PdCoOSe (space group R3m) by PBE => formation energy per atom -0.3 eV per atom
WAlN2 (space group No. 156) by optB86b-vdW (remark: doubtful: it includes the strain energy of another functional's geometry) => formation energy per atom -0.8 eV per atom
PdNiGeSi (space group No. 25) by PBEsol (remark: doubtful: it includes the strain energy of another functional's geometry) => formation energy per atom -0.4 eV per atom
In5Al3P2Sb6 (space group No. 6) by PBEsol => formation energy per atom -0.1 eV per atom
MnFeNi (space group I4mm) by PBE (remark: not the ground state) => formation energy per atom 0.1 eV per atom
Pt2CuAl6 (space group P-3m1) by LDA (remark: doubtful: it includes the strain energy of another functional's geometry) => formation energy per atom -0.7 eV per atom
InGaSSe (space group P3m1) by LDA (remark: doubtful: it includes the strain energy of another functional's geometry) => formation energy per atom -0.5 eV per atom
BiSbSe2I2 (space group No. 26), 2D sheet, 1 layer by PBE (remark: doubtful: it includes the strain energy of another functional's geometry) => formation energy per atom -0.4 eV per atom
LaPdRuSn2 (space group No. 119) by PBE => formation energy per atom -0.5 eV per atom
In2Al2PSb3 (space group No. 25) by rSCAN (remark: doubtful: it includes the strain energy of another functional's geometry) => formation energy per atom -0.3 eV per atom
luzonite AlGa3As4 (space group P-43m) by MACE-MPA-0 (machine-learned potential) => formation energy per atom -0.4 eV per atom
PtPd2NiSi2Ge2 (space group No. 6) by LAK (remark: doubtful: it includes the strain energy of another functional's geometry) => formation energy per atom -0.3 eV per atom
rubidium aluminate (RbAlO2) (space group No. 33) by SevenNet-0 (machine-learned potential) => formation energy per atom -2.6 eV per atom
IrCoGeSi (space group No. 4) by PBE => formation energy per atom -0.3 eV per atom
L12 Ni3Fe (space group No. 221) by PBEsol => formation energy per atom -0.1 eV per atom
BaPtSb (space group No. 187) by PET-MAD-S 1.6 (machine-learned potential) => formation energy per atom -1.1 eV per atom